Calculated properties

Q: What does r2SCAN+rVV10 give for C₁₅H₁₀F₃N₅O₂ in P1̄?
A: The shortest C–C bond length is 1.38 Å.

Q: What does r2SCAN meta-GGA give for Sn₂RhY₃ in Pnma?
A: The shortest Rh–Sn bond length is 2.73 Å and the shortest Y–Rh bond length is 2.88 Å.